{"compound": "Si-Si bond cleavage in Si(SiH3)F2-SiH3 (a cluster model of silicon) by HF in aqueous solution", "system": "with 4 extra explicit water molecules and 1 M etchant, via an associative route", "method": "LC-ωPBE-D3(BJ)/SMD//B3LYP-D4", "remark": "this method missed its lab check; the change with temperature is unreliable", "log10 of the per-bond transition state theory rate in s⁻¹ at 80 °C in 1 M etchant": -0.8}
{"compound": "random bcc W0.667Ti0.333 alloy", "method": "r2SCAN", "remark": "this method probably overstates the magnetism", "lattice parameter a [angstrom]": 3.171, "mean d(Ti-Ti) [angstrom]": 2.799, "mean Ti-W bond length [angstrom]": 2.752, "mean d(W-W) [angstrom]": 2.730}